ordered V2Al0.75Ga0.25 [Immm] by r²SCAN → volume 14.0 Å³ per atom
NbCu2Al [P4/mmm] by r²SCAN → volume 13.8 Å³ per atom
In5NP3Sb [Cm] by GGA-PBEsol → volume 24.9 Å³ per atom
V2CuGa [P21/m] by GGA-PBEsol → volume 13.0 Å³ per atom
CuAuAg7 [P312] by MACE-MPA-0 (machine-learned potential) → volume 17.4 Å³ per atom
ZrNbNi2Si4 [P4mm] by SevenNet-l3i5 (machine-learned potential) → volume 14.4 Å³ per atom
SrCd6Ag4 [P-6m2] by HSE → volume 23.0 Å³ per atom
V2Mo [I4/mmm] by r2SCAN+SOC → volume 14.0 Å³ per atom
InAg3Ga4S8 [P4/m] by GGA-PBEsol → volume 20.2 Å³ per atom
Si8Ge3C3Sn2 [Pm] by GGA-PBEsol → volume 17.8 Å³ per atom
CaLaPtSi [Pm] by HSE → volume 25.2 Å³ per atom
HCdOF [Pmn21] by HSE → volume 11.6 Å³ per atom